Relaxed structures from a DFT study of one impact of a neutral 50 eV Ar atom on bare monoclinic HfO2(-111); on a line that passes 0.52 Å from O at the top and 1.84 Å from Hf 0.9 Å below the top

They can include metastable forms, forms that only their symmetry keeps from distorting, and reference structures, such as a clean host or a free molecule. Many lattices were held, and may come from another functional. Learned potentials proposed many of the starting structures, and made any amorphous part.

A slab after an impact (48 Hf and 96 O atoms), relaxed in r2SCAN with the first 27 atoms held:
144
Lattice="11.8704 0 0 -4.9449 11.0328 0 0 0 26" pbc="T T F"
O 7.925 3.174 2
O 2.319 6.852 2
O -3.286 10.529 2
O 10.59 0.416 2.448
O 4.985 4.093 2.448
O -0.62 7.771 2.448
O 4.385 0.5 2.553
O -1.22 4.177 2.553
O 5.045 7.855 2.553
O 8.164 0.628 2.949
Hf 9.442 2.306 2.904
O 2.559 4.306 2.949
Hf 3.837 5.984 2.904
O -3.046 7.983 2.949
Hf -1.768 9.662 2.904
O 1.771 1.988 3.136
O 8.036 5.665 3.136
O 2.431 9.343 3.136
Hf 3.791 2.556 3.16
Hf -1.815 6.234 3.16
Hf 4.451 9.911 3.16
Hf 6.25 0.095 3.445
Hf 0.579 0.316 3.425
Hf 0.645 3.773 3.445
Hf 6.844 3.994 3.425
Hf 6.911 7.45 3.445
Hf 1.239 7.671 3.425
O 5.831 2.096 3.947
O 0.226 5.775 3.948
O 6.491 9.453 3.947
O -0.574 2.204 4.155
O 5.69 5.882 4.154
O 0.085 9.56 4.153
O 8.522 3.063 4.499
O 2.918 6.741 4.497
O -2.689 10.419 4.498
O 3.728 2.9 5.128
O -1.877 6.577 5.128
O 4.388 10.256 5.128
O 6.641 0.159 5.504
O 1.035 3.836 5.504
O 7.301 7.514 5.506
O 0.236 0.268 5.741
O 6.501 3.946 5.739
O 0.897 7.625 5.738
Hf 5.481 2.023 6.061
Hf -0.124 5.699 6.062
Hf 6.141 9.378 6.061
O 4.217 0.412 6.229
O -1.388 4.089 6.235
O 4.876 7.766 6.225
Hf -0.276 2.246 6.285
Hf 5.99 5.923 6.285
Hf 0.385 9.602 6.284
Hf 8.532 3.49 6.493
Hf 2.928 7.168 6.491
Hf -2.678 10.846 6.493
O 9.658 1.669 6.589
O 4.053 5.347 6.589
O -1.552 9.025 6.589
Hf 8.39 0.092 6.768
Hf 2.785 3.771 6.767
Hf -2.82 7.447 6.769
O 1.789 1.82 7.071
O 8.055 5.497 7.071
O 2.448 9.172 7.071
O 7.232 1.921 7.285
O 1.628 5.6 7.284
O -3.977 9.276 7.284
O 4.467 2.846 7.63
O -1.136 6.523 7.631
O 5.126 10.198 7.631
O -0.233 2.665 8.325
O 6.033 6.345 8.324
O 0.426 10.018 8.323
O 8.866 3.584 8.687
O 3.264 7.261 8.685
O -2.342 10.94 8.687
O 8.048 0.013 8.902
O 2.443 3.691 8.901
O -3.161 7.37 8.902
Hf 1.447 1.736 9.194
Hf 7.714 5.415 9.194
Hf 2.108 9.09 9.193
O 0.179 0.159 9.357
O 6.445 3.837 9.357
O 0.837 7.512 9.351
Hf 7.568 2.016 9.481
Hf 1.965 5.695 9.48
Hf -3.641 9.372 9.48
Hf 4.51 3.267 9.67
O 0.018 5.096 9.746
Hf -1.095 6.945 9.672
O 6.285 8.774 9.746
Hf 5.17 10.622 9.671
O 5.625 1.419 9.752
Hf -1.248 3.484 9.89
Hf 5.018 7.163 9.89
Hf -0.586 10.839 9.891
O 9.603 1.564 10.214
O 3.997 5.241 10.215
O -1.608 8.919 10.213
O 3.202 1.673 10.437
O 9.469 5.35 10.438
O 3.862 9.028 10.438
O 0.502 2.598 10.828
O 6.767 6.275 10.828
O 1.163 9.95 10.827
O 7.584 2.454 11.473
O 1.982 6.136 11.474
O -3.625 9.813 11.473
O 4.816 3.314 11.794
O -0.792 6.992 11.797
O 5.474 10.669 11.796
O 10.277 3.41 11.998
O 4.672 7.088 11.998
O -0.934 10.766 11.999
Hf 9.266 1.521 12.54
Hf 3.59 1.739 12.494
Hf 3.663 5.198 12.538
Hf -2.015 5.416 12.494
Hf -1.944 8.878 12.539
Hf 4.249 9.094 12.494
Hf 0.443 2.951 12.792
O 2.462 3.528 12.802
Hf 6.708 6.629 12.792
O -3.141 7.205 12.806
Hf 1.105 10.306 12.79
O 3.123 10.882 12.808
O 1.679 1.205 13.014
O 7.945 4.884 13.013
O 2.338 8.559 13.015
Hf 6.659 3.206 13.074
Hf 1.053 6.882 13.074
Hf -4.553 10.561 13.073
O 5.447 1.338 13.407
O -0.159 5.015 13.409
O 6.106 8.693 13.41
O 11.121 1.416 13.533
O 5.516 5.094 13.532
O -0.089 8.772 13.53
O 8.178 2.33 13.973
O 2.574 6.006 13.972
O -3.033 9.688 13.972
